We ran r2SCAN+rVV10 on C$_{12}$H$_{14}$N$_{2}$O$_{2}$S (P2$_{1}$, #4) and found that its electrons per atom (filled shells, C 2p) is 2.7, its band centre from the valence band top (filled shells, C 2p) is -4.99 eV, its electrons per atom (filled shells, H 1s) is 0.7, its band centre from the valence band top (filled shells, H 1s) is -5.69 eV, its electrons per atom (filled shells, O 2p) is 4.6 and its band centre from the valence band top (filled shells, O 2p) is -3.76 eV.